Simulation summary

## HfIrLiSn (space group F-43m)
PBEsol results
elastic constant C44: 111.2 GPa
Poisson's ratio (Hill average): 0.279
longitudinal speed of sound in a polycrystal: 4.600 km/s
transverse speed of sound in a polycrystal: 2.545 km/s
elastic Debye temperature: 333.2 K

## Co<sub>8</sub>Fe (space group I4/mmm)
SevenNet-l3i5 (machine-learned potential) results
elastic constant C44: 141.8 GPa
Poisson's ratio (Hill average): 0.208
longitudinal speed of sound in a polycrystal: 5.049 km/s
transverse speed of sound in a polycrystal: 3.067 km/s
elastic Debye temperature: 453.5 K

## Ni<sub>6</sub>SbTa (space group P4/mmm)
MACE-MPA-0 (machine-learned potential) results
elastic constant C44: 84.48 GPa
Poisson's ratio (Hill average): 0.304
longitudinal speed of sound in a polycrystal: 5.173 km/s
transverse speed of sound in a polycrystal: 2.743 km/s
elastic Debye temperature: 391.1 K

## Hg<sub>3</sub>S<sub>5</sub>Se<sub>2</sub>Zn<sub>4</sub> (space group R3m)
MACE-MPA-0 (machine-learned potential) results
elastic constant C44: 14.63 GPa
Poisson's ratio (Hill average): 0.344
longitudinal speed of sound in a polycrystal: 3.639 km/s
transverse speed of sound in a polycrystal: 1.774 km/s
elastic Debye temperature: 206.1 K

## Cu<sub>2</sub>P<sub>2</sub>Th (space group P-3m1)
MACE-MPA-0 (machine-learned potential) results
elastic constant C44: 28.59 GPa
Poisson's ratio (Hill average): 0.311

## AlIn<sub>6</sub>P<sub>5</sub>Sb<sub>2</sub> (space group R3m)
MACE-MPA-0+D3(BJ) (machine-learned potential) results
elastic constant C44: 19.14 GPa
Poisson's ratio (Hill average): 0.342
Vickers hardness (empirical estimate): 3.309 GPa
longitudinal speed of sound in a polycrystal: 4.335 km/s
transverse speed of sound in a polycrystal: 2.125 km/s
elastic Debye temperature: 236.2 K

## V<sub>6</sub>W (space group R-3)
PET-OMAD-S (machine-learned potential) results
elastic constant C44: 40.28 GPa
Poisson's ratio (Hill average): 0.429
longitudinal speed of sound in a polycrystal: 4.992 km/s
transverse speed of sound in a polycrystal: 1.758 km/s
elastic Debye temperature: 250.6 K

## HgInGa4Te8 (space group P-42m)
PET-MAD-S 1.6 (machine-learned potential) results
elastic constant C44: 19.52 GPa
Poisson's ratio (Hill average): 0.264
longitudinal speed of sound in a polycrystal: 2.962 km/s
transverse speed of sound in a polycrystal: 1.677 km/s
elastic Debye temperature: 173.3 K

## Hg<sub>3</sub>Mg<sub>2</sub>S<sub>4</sub>Se (space group I-4m2)
PET-OMat-S (machine-learned potential) results
elastic constant C44: 24.82 GPa
Poisson's ratio (Hill average): 0.346
longitudinal speed of sound in a polycrystal: 3.618 km/s
transverse speed of sound in a polycrystal: 1.754 km/s
elastic Debye temperature: 197.7 K

## Al<sub>5</sub>N<sub>2</sub>P<sub>2</sub>Sb (space group R3m)
SevenNet-0 (machine-learned potential) results
elastic constant C44: 26.52 GPa
Poisson's ratio (Hill average): 0.356
longitudinal speed of sound in a polycrystal: 5.755 km/s
transverse speed of sound in a polycrystal: 2.722 km/s
elastic Debye temperature: 352.1 K

## Al<sub>2</sub>CuNi<sub>3</sub> (space group P3m1)
EAM (force field) results
remark: doubtful: it relaxed to a cell whose proportions differ from the given one's by over 8%
elastic constant C44: 22.84 GPa
Poisson's ratio (Hill average): 0.303
longitudinal speed of sound in a polycrystal: 4.040 km/s
transverse speed of sound in a polycrystal: 2.149 km/s
elastic Debye temperature: 305.7 K

## Cd<sub>4</sub>Se<sub>2</sub>SnTe<sub>3</sub> (space group R3m)
PET-MAD-S 1.6 (machine-learned potential) results
elastic constant C44: 26.14 GPa
Poisson's ratio (Hill average): 0.300
longitudinal speed of sound in a polycrystal: 3.498 km/s
transverse speed of sound in a polycrystal: 1.870 km/s
elastic Debye temperature: 208.0 K